Calculated properties

When tetragonal Ga$_{2}$Fe$_{6}$N [No. 123] (+1.6% biaxial strain in the (001) plane) is calculated with PBEsol, the electronic DOS in a window of about ±0.2 eV centered on the Fermi energy is 0.804 states/eV per atom, the spin polarization ratio near the Fermi energy is -38.46 %, the max. atomic spin moment m$_{s}$ is 2.202 μ_B, the ΔE vs. the undeformed cell is 3.987 meV/atom and the average in-plane stress (σ$_{xx}$ + σ$_{yy}$)/2 (tensile > 0) is 3.220 GPa.